rutile (TiO2), +1% [001] uniaxial strain by GW (G₀W₀@LDA) => calculated smallest direct gap 3.239 eV; vs experiment: unstrained TiO2 (rutile, P42/mnm): smallest direct gap = 3.2 eV
MgCdZnS3 (magnesium cadmium zinc sulfide) (space group P3m1, no. 156) by HSE03 => calculated bandgap 1.62 eV
monoclinic K2SnBr6, ε_biax = -0.5% in the (001) plane by HSE06@PBE => calculated smallest direct gap 2.860 eV
ThVB4 (space group Cmmm) by DFT-PBEsol => calculated bandgap 0.00 eV
rhodochrosite (MnCO3) by PBE+U => largest single-site spin moment (m_max) 4.695 Bohr magnetons; vs experiment: ordered moment = 5 μB (calcite, for Mn)
Hf2TiSnS8, sheet by DFT (LDA) => conduction band minimum below the vacuum level 6.01 eV
TaGaF5 (tantalum gallium fluoride) (space group Immm, no. 71) by PBE+D3(BJ) => a-axis lattice constant 3.795 angstrom, density ρ 3.993 g/cc, average nearest-neighbour interatomic distance 1.982 angstrom
NaCuH2S2 (space group Pccm) by WC (remark: doubtful: it relaxed to a cell whose proportions differ from the given one's by over 8%) => mean atomic volume 15.5 Å3/atom
Mg3Cd2O5 (space group I4/mmm) by DFT-PBEsol => mean atomic volume 11.1 Å3/atom
ordered ScRuAs0.5P0.5 (space group P-6, no. 174) by MACE-MPA-0 (machine-learned potential) => softest optical mode frequency at q = 0 (negative if unstable) -51.64 cm^-1
Ti8C5 (titanium carbide) (space group R-3m, no. 166), ε_biax = +1% in the (0001) plane by DFT-PBEsol => electronic density of states near the Fermi level (within about 0.4 eV) 0.492 states/eV per atom, strain-induced change in total energy 3.175 meV atom⁻¹, average in-plane stress (tensile positive) 4.141 GPa
KLiAu2S2 (space group Amm2), -0.8% biaxial strain in the (001) plane by GW (G₀W₀@PBE) => calculated smallest direct gap 3.113 eV
AlGa3P3N (space group R3m, no. 160) by PET-OMAD-S (machine-learned potential) => ΔEf -0.40 eV atom⁻¹
Ba2NiGaF9 (space group P21) by PBE+U => largest single-site spin moment (m_max) 1.830 Bohr magnetons
L10 ZnPt by SCAN => electronic density of states near the Fermi level (within about 0.2 eV) 0.207 states/eV per atom, Fermi velocity averaged over the Fermi surface 12.71 10⁵ m/s
SrPbHf2O6 (strontium lead hafnium oxide) (space group Pmm2, no. 25) by MACE-MPA-0 (machine-learned potential) => ΔEf -3.13 eV atom⁻¹
InAl2P3 (indium aluminum phosphide) (space group P3m1, no. 156) by GFN1-xTB (tight binding) => mean atomic volume 23.1 Å3/atom
SnBiBr (space group P3m1) by DFT (LDA) (remark: doubtful) => electronic density of states near the Fermi level (within about 0.2 eV) 0.403 states/eV per atom
ordered PbS0.125Se0.875 (space group Pmmm, no. 47) by DFT-HSE06 => calculated smallest direct gap 0.836 eV
GeSnO3 (space group Amm2, no. 38) by DFT-PBE => softest optical mode frequency at q = 0 (negative if unstable) -218.6 cm^-1, mean clamped-ion dielectric constant 5.433, zero-frequency electronic refractive index (directional average) 2.331
Nb2TiN3 (niobium titanium nitride) (space group P2/m, no. 10) by DFT (LDA) (remark: doubtful: it includes the strain energy of another functional's geometry) => ΔEf -1.66 eV atom⁻¹
WMo3SeTe7 (space group P3m1), +1.5% biaxial strain in the (0001) plane, other dimensions held by r²SCAN+rVV10 => calculated bandgap 0.42 eV
ordered NbW0.5Mo0.5Se4 (space group Pmm2, no. 25) by DFT-r2SCAN (remark: doubtful: it includes the strain energy of another functional's geometry) => ΔEf -0.81 eV atom⁻¹
FeSe (iron selenide) (space group P63/mmc, no. 194), fixed MnSe cell by DFT (LDA) => magnetic moment 0.00 μB per atom